Calculations on hexagonal Cd3PtGa3Ge2 (space group P-62m, No. 189) with DFT (LDA) yield a computed band gap of 0.0 eV. With BLYP, we obtain for rhombohedral TaCu (space group R-3m, No. 166) a formation energy of 0.2 eV/atom. Calculations on orthorhombic PrBiSe3 (space group Cmcm, No. 63) with PET-OMat-S (machine-learned potential) yield a formation energy of -1.1 eV/atom. With DFT-PBEsol, we obtain for cubic VCoGe (space group F-43m, No. 216) a lowest optical phonon at the zone centre (negative if imaginary) of 256.3 cm⁻¹.